Q: What does r2SCAN give for an O atom (bonded to 1 In, 1 Ga and 1 Zn; to 1 Ga and 2 Zn without the defect; 3.01 Å from the defect) at interstitial H (charge -1; as H on metal; nearest metals Zn at 1.6 Å, Zn at 1.7 Å, Ga at 3.7 Å, In at 3.8 Å and Zn at 3.9 Å) in low-density amorphous InGaZnO₄ (4.75 g/cm³) (remark: such values missed their lab check; a learned potential made the glass; usually not the lowest form at this charge; includes a lasting rearrangement of the glass; the sign means little, as η is near 1)?
A: The quadrupole coupling C_Q of ¹⁷O is -4.14 MHz and the field-gradient asymmetry η is 0.92.